DFT results

Task: estimate the r²SCAN result for GaTaF6 (Ia-3, No. 206).
Answer: average volume per atom 16 Å³ per atom